Simulation summary

Compound & Symmetry & Functional & Density of states at the Fermi level [states/eV per atom] \\
\hline
CoNiSi$_{4}$ & R$\bar{3}$m, rhombohedral & PBE & 0.198 \\